DFT results

silicon on Ir sites in the IrAl(110) / Ta-terminated WC-type TaN(0001) coincidence interface, one solute atom per 1.14 nm², matched at 9:16 surface cells, rotated by 5.9°, TaN strained by -0.4% and -4.2% / r2SCAN meta-GGA (remark: not checked against measurements; an idealized interface, with no sites tried inside the TaN; the host has moments that may be an artifact; the conductor would break within itself first) / free-surface segregation energy from a substitutional site in bulk IrAl (negative if bound), solute on the IrAl fracture surface -2.13 eV
Cl on the Ir site at the coincidence interface between IrAl(110) and O-terminated α-quartz SiO2(0001), one solute atom per 1.27 nm², matched at 10:6 surface cells, rotated by 0°, SiO2 strained by 1.4% and -0.6% / r2SCAN meta-GGA (remark: not checked against measurements; an idealized interface, with no sites tried inside the SiO2; the partner has distorted; the host has moments that may be an artifact; the fracture surfaces are metastable; a lower, rearranged form isn't counted; the conductor would break within itself first; the bare oxygen-rich face may have a lower form) / free-surface segregation energy from a substitutional site in bulk IrAl (negative if bound), solute on the IrAl fracture surface -7.58 eV